## Mo1 Na2 O2 Te2 in C2/c, no. 15
GGA-PBEsol results
remark: doubtful
static k value: 8.1

## Al1 P1 S3 Se1 in P1, no. 1, +0.8% biaxial strain in the (001) plane
GGA-PBEsol results
static k value: 8.4

## Br1 Ca1 N1 Sr1 in P-3m1, no. 164, on the lattice of SrCaNI
r²SCAN results
static k value: 18.4

## Zn6S2TeSe3 in P1, -1.5% uniaxial strain along [001]
GGA-PBEsol results
static k value: 10.2

## Rb1 Te2 Y1 in R3m, no. 160
GGA-PBEsol results
static k value: 13.1

## rubidium hydrosulfide in Cmcm, no. 63, -1% biaxial strain in the (001) plane
r2SCAN+D3(BJ) results
static k value: 5.5

## Cs1 F7 Lu1 Y1 in Amm2, no. 38
r²SCAN results
static k value: 7.5

## NaLiTiTeO6 in R3
GGA-PBEsol results
static k value: 12.8